Simulation summary

Formula  Symmetry  System  Method  Debye temperature (elastic) [K]  measured
AlGaSb₂  R3̄m  -  GGA-PBEsol  202.2  -
Cs3NaF4  Pm-3m  -  GGA-PBE  184.1  -
B2 CaPd  -  -  GGA-PBEsol  230.5  -
BGaP2  P-4m2  -  GGA-PBEsol  618.9  -
alpha-AlH₃  -  under an applied pressure of 5 GPa  GGA-PBEsol  980.3  -
MgSe₄Zn₃  I4̄2m  -  GGA-PBEsol  260.6  -
AgCuAl  P3m1  -  r²SCAN  309.6  -
4H-Ge  P63/mmc  started as P63/mmc  GGA-PBEsol  340.6  Ge (diamond, Fd-3m): Debye temperature = 370 K (0 K)
MgSe₂Zn  P3m1  -  revPBE  242.2  -
PdAgSn2  P-3m1  -  GGA-PBEsol  198.4  -
Al₂NiRu  P4/mmm  -  GGA-PBEsol  558.2  -
Ca₃Pb  Pm3̄m  -  GGA-PBEsol  251.9  -
AgCu₃O₂  R3̄m  -  GGA-PBEsol  179.4  -
BInP₂  P4̄m2  -  PET-OMAD-S (machine-learned potential)  459.9  -
breithauptite (NiSb)  -  -  r²SCAN  332.8  -
B₆MoV₂  R3̄m  -  PET-OMAD-S (machine-learned potential)  914.8  -